Computed values

With rev-vdW-DF2, we obtain for Na₂CaS₂ [#164] a lowest q = 0 optical phonon frequency ν_opt (minus sign if imaginary) of 134.2 cm^-1.